Simulation summary

zinc-blende BN, Si incorporated on the B sublattice complexed with the H interstitial (Si_B–H_i), charge +1, spin 1/2, about C3v symmetry, nucleus: B with 4 N at 1.53 to 1.60 Å and 1 H at 1.60 Å, 1.6 Å from the atom with the most spin, mean of 3 alike by hybrid DFT (HSE06) (remark: this charge is never the stable one; in a test radical the isotropic part was over 25% off the all-electron value) => smallest-magnitude principal value of the ¹¹B hyperfine tensor 10.8 MHz, ¹¹B principal hyperfine component A_2 (intermediate in magnitude) 11.0 MHz, principal ¹¹B hyperfine coupling constant with the largest absolute value 16.0 MHz, part of the ¹¹B hyperfine constant a_iso due to core-electron spin polarization 2.28 MHz